Simulation summary

Within r²SCAN+rVV10, the 121Sb Mössbauer spectrum of Nd₃Au₃Sb₄ (space group I4̄3d, no. 220) is found to have an isomer shift against InSb (Sb) of 0.46 mm/s, a quadrupole coupling (Sb) of 10.09 mm/s, a field gradient Vzz (Sb) of -23.0 ×10²¹ V/m² and a field gradient's asymmetry (Sb) of 0.00. YbPb₃ (space group Pm3̄m, no. 221) was studied in r2SCAN meta-GGA, where its nearest neighbours (Yb–Pb) equals 3.44 Å. Within r2SCAN meta-GGA, MnFeCoGe (space group F-43m) is found to have a formation energy of -0.05 eV per atom. Pt5AlSi (space group P4/mmm) was studied in r2SCAN meta-GGA, where its interband ε2 (3 eV) equals 17 and its interband ε2 (5 eV) equals 6.9. Within r2SCAN meta-GGA, SrPt5Ge3 (space group Cmcm) is found to have a states at the Fermi level of 0.35 per eV per atom. Within r2SCAN meta-GGA, CeNiSn (space group P63/mmc) is found to have a bulk modulus of 73 GPa. BaAg₂MnBr₈ (space group P1̄, no. 2) was studied in HSE06 hybrid DFT, where its theoretical least direct gap equals 1.04 eV. Within r2SCAN meta-GGA, Ru₅PtGa₆ (space group Immm, no. 71) is found to have a plasma frequency of 5.35 eV, a rms Fermi velocity of 5.61 ×10⁵ m/s, a resistivity times mean free path of 11.0 ×10⁻¹⁶ Ω m², a lowest plasma frequency of 5.01 eV, a highest plasma frequency of 5.77 eV and a resistivity times mean free path along best axis of 9.95 ×10⁻¹⁶ Ω m².